First-principles data

rock-salt RbF in Fm-3m was studied in rev-vdW-DF2, where its bulk elastic modulus equals 29 GPa. In experiments on it, the bulk modulus is 26.2 GPa.
Within PBE0, Sr₂(VO)₃(SeO₃)₅ in Pnma, orthorhombic (on the r2SCAN+U structure) is found to have a computed minimum direct band gap of 4.79 eV.